Computed values

Ta2NbN3 (P6_3/mmc, #194); PBEsol; ΔHf: -1.15 eV atom⁻¹